Calculated properties

Within HSE06, a (010) slab of monoclinic Ba2CN2I2 in #12 (11.9 Å film) (remark: doubtful: the cells may differ in a second way, such as a distortion that only some of them made, so their differences needn't come from the stated change) is found to have a calculated smallest direct gap of 4.181 eV.
tetragonal Al2AsBi in #122 was studied in LDA, where its calculated smallest direct gap equals 0.960 eV.
A (010) slab of orthorhombic Y2SSe2 in #71 (8.4 Å film) was studied in HSE06, where its calculated smallest direct gap equals 2.305 eV.
Within WC, the (11-20) surface of HgGeSe in P3m1 (3.9 Å film) is found to have a calculated smallest direct gap of 1.211 eV.
tetragonal Rb2HgO2 in #139 was studied in HSE12s+SOC, where its calculated smallest direct gap equals 3.845 eV.
Within vdW-DF2, a 2D form of rhombohedral MgS2C2O6F6 in #148 (1 layer) is found to have a calculated smallest direct gap of 7.433 eV.
A (110) slab of orthorhombic Ag2HgGeS2Se2 in #42 (14.4 Å film) was studied in HSE06, where its calculated smallest direct gap equals 1.356 eV.
Within HSE06, monoclinic SrW2O6 in #12 is found to have a calculated smallest direct gap of 2.627 eV.
Within HSE06, the (100) surface of Si3C2Ge in Pmn21 (7.8 Å film) is found to have a calculated smallest direct gap of 0.880 eV.
Within HISS, a sheet of GeAsSe in C2/m (1 layer) is found to have a calculated smallest direct gap of 1.840 eV.
Within HSEsol+SOC, a (001) slab of monoclinic ZnSb2 in #14 (8.6 Å film) is found to have a calculated smallest direct gap of 1.164 eV.
Within r2SCAN, a (11-20) slab of hexagonal LiBa2AgP2 in #187 (11.1 Å film) is found to have a calculated smallest direct gap of 0.859 eV.
Within mBEEF, orthorhombic YTeBr in #59 is found to have a calculated smallest direct gap of 2.020 eV.
A (010) slab of orthorhombic AgTlS in #62 (4.3 Å film) was studied in HSE06, where its calculated smallest direct gap equals 2.488 eV.
Within HISS+SOC, a (100) slab of monoclinic Cs2HfCl4Br2 in #12 (19.1 Å film) is found to have a calculated smallest direct gap of 5.560 eV.
The (001) surface of Si in P21/m (15.7 Å film, hydrogen-capped) was studied in r2SCAN, where its calculated smallest direct gap equals 0.536 eV. Experiment gives bulk Si (phase not stated) a smallest direct gap of 3.4 eV (4 K).